formula & symmetry & system & method & result \\
\hline
Pd2SeI2 & I41/amd & - & r2SCAN & mass per unit volume 5.21 g/cc; energy relative to competing phases 32 meV atom⁻¹; E$_{coh}$ 2.95 eV atom⁻¹ \\
orthorhombic Sc-Ni compound ScNi & #62 & - & r2SCAN & mass per unit volume 5.28 g/cc; energy relative to competing phases 20 meV atom⁻¹; E$_{coh}$ 4.79 eV atom⁻¹; electronic density of states at the Fermi level N(E$_{F}$) 0.69 per eV per atom \\
orthorhombic Cs$_{2}$PdP$_{2}$ (cesium palladium phosphide) & #63 & - & r2SCAN & mass per unit volume 4.48 g/cc; E$_{coh}$ 3.11 eV atom⁻¹ \\
tetragonal Ni$_{2}$YGe$_{2}$As & #139 & non-spin-polarized & r2SCAN & mass per unit volume 7.30 g/cc; E$_{coh}$ 4.71 eV atom⁻¹; electronic density of states at the Fermi level N(E$_{F}$) 0.33 per eV per atom \\